First-principles data

| formula | functional | remark | calculated band gap excluding tail states [eV] |
|---|---|---|---|
| non-crystalline Te₀.₆₆As₀.₂₁Ga₀.₁₃ | HSE06 | a learned potential made the glass | 1.300 |
| amorphous Se-Ge-As (37 at.% Ge and 17 at.% As, balance Se) | HSE06 | a learned potential made the glass | 1.819 |
| non-crystalline S₀.₄₇Ge₀.₃₈As₀.₁₅ | HSE06 | a learned potential made the glass | 2.168 |
| non-crystalline Te₀.₇₈Ge₀.₁₃Ga₀.₀₉ | HSE06 | a learned potential made the glass | 1.312 |
| non-crystalline As₀.₄₈Te₀.₄₂Si₀.₁ | HSE06 | a learned potential made the glass | 1.497 |
| amorphous Ge29Sb9S62 | r2SCAN+D3 | a learned potential made the glass | 2.203 |
| non-crystalline Te₀.₆₅Ge₀.₁₈Si₀.₁₇ | HSE06 | a learned potential made the glass | 1.414 |
| non-crystalline Se₀.₇₇Ge₀.₁₃Si₀.₁ | HSE06 | a learned potential made the glass | 2.460 |
| non-crystalline Ge₀.₄Se₀.₂₄₄Te₀.₂₁₆Si₀.₁₄ | HSE06 | a learned potential made the glass | 1.595 |
| non-crystalline Se₀.₅₃As₀.₃₂Ga₀.₁₅ | HSE06 | a learned potential made the glass | 2.099 |
| amorphous Si18Ge14Se68 | HSE06 | a learned potential made the glass | 2.499 |